1. vacancy on the Ga site near the interface of SiO₂ on both polar surfaces of Al₀.₂₅Ga₀.₇₅N, 1.2 Å into the Al₀.₂₅Ga₀.₇₅N from interface 2 (N-face (000-1) Al₀.₂₅Ga₀.₇₅N against SiO₂), site bonded to 4 N: HSE06 (remark: one site in one model; a metastable level; the defect moves or rebonds away from this site; includes a wider rearrangement of the stack; not converged with the cell's size; this method missed its lab check; includes rebonding) position of the vertical 0 → -1 level above the top of the valence band of Al₀.₂₅Ga₀.₇₅N 3.91 eV, reorganization energy in the final charge state, q = 0 → -1 1.88 eV, position of the vertical -1 → 0 level above the top of the valence band of Al₀.₂₅Ga₀.₇₅N 0.48 eV, reorganization energy in the final charge state, q = -1 → 0 1.54 eV, ΔQ (0/-1) 22.6 amu^½ Å
2. interstitial O near the interface of Al2O3 on Al0.25Ga0.75N(0001), 4.8 Å into the Al0.25Ga0.75N from interface 1, the Ga face, (0001), of Al0.25Ga0.75N against Al2O3, bonded to 2 Al + 2 Ga at charge +2, bonded to 3 Al at charge -2: HSE06 (remark: one site in one model; a metastable level; includes a wider rearrangement of the stack; the defect moves or rebonds away from this site; this method missed its lab check; includes rebonding) position of the vertical +1 → +2 level above the top of the valence band of Al₀.₂₅Ga₀.₇₅N -0.20 eV, reorganization energy in the final charge state, q = +1 → +2 1.63 eV, ΔQ (+2/+1) 5.5 amu^½ Å